{"compound": "Ti3GaC", "space_group": "C2/m", "system": "(110) surface, 11.8 Å film", "method": "LDA", "density of states within about 0.2 eV of the Fermi energy [states/eV per atom]": 0.830}
{"compound": "ZrVCN", "space_group": "R-3m, no. 166", "system": "(11-20) surface, 6.2 Å slab", "method": "HSE", "density of states within about 0.2 eV of the Fermi energy [states/eV per atom]": 0.393}
{"compound": "Al₂Fe₃", "space_group": "Fdd2, no. 43", "system": "(100) surface, 4.3 Å slab", "method": "HISS", "remark": "doubtful: the cell's symmetry or starting geometry may have kept it from a lower structure", "density of states within about 0.2 eV of the Fermi energy [states/eV per atom]": 0.228, "DOS spin polarization near E_F [%]": -4.38, "max. atomic spin moment m_s [Bohr magnetons]": 3.021}
{"compound": "MoV₃", "space_group": "Cmcm, no. 63", "system": "(110) surface, 9.8 Å slab", "method": "GGA-PBEsol", "density of states within about 0.2 eV of the Fermi energy [states/eV per atom]": 1.352}
{"compound": "Sn₂Zn₂LaMg₂", "system": "(11-20) thin film, ca. 9 Å thick, in the ordered crystal's own setting", "method": "r²SCAN", "density of states within about 0.2 eV of the Fermi energy [states/eV per atom]": 0.371}
{"compound": "MgY3Ir3Zn2", "space_group": "Amm2", "system": "(010) surface, 6.1 Å film", "method": "GGA-PBEsol", "density of states within about 0.2 eV of the Fermi energy [states/eV per atom]": 0.533}
{"compound": "ZrRuSb", "space_group": "F-43m", "system": "(110) surface, 6.6 Å film", "method": "HISS", "density of states within about 0.2 eV of the Fermi energy [states/eV per atom]": 0.557}
{"compound": "Nb₂ZrTe₆", "space_group": "C2/m, no. 12", "method": "HSEsol", "density of states within about 0.2 eV of the Fermi energy [states/eV per atom]": 0.394}
{"compound": "AlZn₅Ag₄", "space_group": "P4/mmm, no. 123", "system": "(110) surface, 7.9 Å slab", "method": "r²SCAN", "density of states within about 0.2 eV of the Fermi energy [states/eV per atom]": 0.313}
{"compound": "CoY₃Te", "space_group": "P2₁/m, no. 11", "method": "LDA", "density of states within about 0.2 eV of the Fermi energy [states/eV per atom]": 0.801}
{"compound": "AlB2-type uranium diboride", "system": "(11-20) surface, 10.7 Å slab", "method": "r²SCAN", "density of states within about 0.2 eV of the Fermi energy [states/eV per atom]": 1.208}
{"compound": "ScTi3", "space_group": "Pmmn", "system": "(001) surface, 20.9 Å film", "method": "GGA-PBEsol", "density of states within about 0.2 eV of the Fermi energy [states/eV per atom]": 1.265}
{"compound": "Y₆CSe₅", "space_group": "C2/m, no. 12", "system": "(010) surface, 17.8 Å slab", "method": "r²SCAN", "density of states within about 0.2 eV of the Fermi energy [states/eV per atom]": 0.537}
{"compound": "Al₄NiCo₂Rh", "space_group": "R-3m, no. 166", "system": "(10-10) surface, 4.7 Å slab", "method": "HSE", "density of states within about 0.2 eV of the Fermi energy [states/eV per atom]": 0.315, "DOS spin polarization near E_F [%]": 21.25, "max. atomic spin moment m_s [Bohr magnetons]": 1.879}
{"compound": "BiY₆Se₅", "space_group": "C2/m, no. 12", "system": "(010) surface, 6.1 Å slab", "method": "r²SCAN", "density of states within about 0.2 eV of the Fermi energy [states/eV per atom]": 0.641}
{"compound": "RhNi3", "space_group": "Pm-3m", "system": "(111) surface, 6.2 Å film", "method": "HSEsol", "density of states within about 0.2 eV of the Fermi energy [states/eV per atom]": 0.258, "DOS spin polarization near E_F [%]": -20.15, "max. atomic spin moment m_s [Bohr magnetons]": 1.133}
{"compound": "Pt₅Cr", "space_group": "Cmmm, no. 65", "system": "(010) surface, 11.7 Å slab", "method": "GGA-PBEsol", "density of states within about 0.2 eV of the Fermi energy [states/eV per atom]": 1.288, "DOS spin polarization near E_F [%]": 44.12, "max. atomic spin moment m_s [Bohr magnetons]": 2.424}
{"compound": "VTaHfC₂", "space_group": "R3m, no. 160", "method": "HSE", "density of states within about 0.2 eV of the Fermi energy [states/eV per atom]": 0.359}
{"compound": "GeP", "space_group": "R-3m", "method": "r2SCAN+D3(BJ)", "density of states within about 0.2 eV of the Fermi energy [states/eV per atom]": 0.033}
{"compound": "Zr₂ScP", "space_group": "Cmcm, no. 63", "system": "(010) surface, 10.4 Å slab", "method": "r2SCAN+SOC", "density of states within about 0.2 eV of the Fermi energy [states/eV per atom]": 1.033}
{"compound": "Se (selenium)", "space_group": "Pm-3m, no. 221", "method": "GGA-PBEsol", "density of states within about 0.2 eV of the Fermi energy [states/eV per atom]": 0.484, "Fermi velocity averaged over the Fermi surface [10⁵ m/s]": 16.23}
{"compound": "BiIn₃Te₄", "space_group": "I4/mmm, no. 139", "system": "(100) surface, 6.2 Å slab", "method": "GGA-PBEsol", "remark": "doubtful", "density of states within about 0.2 eV of the Fermi energy [states/eV per atom]": 0.381}
{"compound": "Rh₂Sc₃", "space_group": "P-3m1, no. 164", "system": "(0001) surface, 11.0 Å slab", "method": "HSE", "remark": "doubtful", "density of states within about 0.2 eV of the Fermi energy [states/eV per atom]": 0.642}
{"compound": "Ga₂Au₂MgSr", "space_group": "P-3m1, no. 164", "system": "(10-10) surface, 3.9 Å slab", "method": "LDA", "remark": "doubtful", "density of states within about 0.2 eV of the Fermi energy [states/eV per atom]": 0.559}
{"compound": "GaZnAg₃Mg", "space_group": "P2₁/m, no. 11", "system": "(001) surface, 8.9 Å slab", "method": "WC", "density of states within about 0.2 eV of the Fermi energy [states/eV per atom]": 0.314}
{"compound": "ZnAgZr₄", "space_group": "P4/mmm, no. 123", "method": "LDA", "density of states within about 0.2 eV of the Fermi energy [states/eV per atom]": 0.863}
{"compound": "InRu₄Sc₅", "space_group": "P4/mmm, no. 123", "system": "(101) surface, 9.4 Å slab", "method": "optB88-vdW", "density of states within about 0.2 eV of the Fermi energy [states/eV per atom]": 0.823}
{"compound": "LaMg₅Ba₄", "space_group": "P4/mmm, no. 123", "system": "(110) surface, 11.8 Å slab", "method": "r²SCAN", "remark": "doubtful", "density of states within about 0.2 eV of the Fermi energy [states/eV per atom]": 1.130}
{"compound": "Sn₂La₂Sr", "space_group": "P4/mbm, no. 127", "system": "(100) surface, 13.5 Å slab", "method": "LDA", "density of states within about 0.2 eV of the Fermi energy [states/eV per atom]": 0.887}
{"compound": "Pd2CuAl", "space_group": "I4/mmm", "system": "(100) surface, 6.0 Å film", "method": "GGA-PBEsol", "remark": "doubtful", "density of states within about 0.2 eV of the Fermi energy [states/eV per atom]": 0.294}
{"compound": "Ca3LaGe2", "space_group": "Pmc21", "system": "(110) surface, 12.7 Å film", "method": "r²SCAN", "density of states within about 0.2 eV of the Fermi energy [states/eV per atom]": 0.454}
{"compound": "Ag₆LaSr₂", "space_group": "P6/mmm, no. 191", "method": "r²SCAN", "density of states within about 0.2 eV of the Fermi energy [states/eV per atom]": 0.508}